Calculated properties

In5P3S3 (space group Pmm2) by r2SCAN+rVV10 => isochoric specific heat at 298 K 0.326 J/(g K)